Calculated properties

[RPBE at r2SCAN's lattice] cubic diamond (C), (Vac_C + N_C) complex, q = -2, near-C_3v geometry: ⟨d(N–C)⟩ over 3 C neighbors of the defect N = 1.474 Å